DFT results

Co3CuNi4 in Cm ((001) biaxial strain, ε = -3%) was studied in EAM (force field), where its strain-induced change in total energy equals 22.55 meV atom⁻¹ and its average in-plane normal stress (+ tensile, − compressive) equals -11.26 GPa.